{"compound": "cubic K6MgH8", "space_group": "Fm-3m", "method": "HSE06", "calculated E_gap [eV]": 3.35}
{"compound": "tetragonal KCdAs", "space_group": "P4/nmm", "method": "HSE06", "calculated E_g^dir [eV]": 0.90}
{"compound": "Hf4CoAg", "space_group": "F-43m", "method": "r²SCAN", "volume per atom [Å³ per atom]": 19.2}
{"compound": "monoclinic Na2Mn2S3", "space_group": "C2/c", "method": "HSE06", "calculated E_g^dir [eV]": 3.53}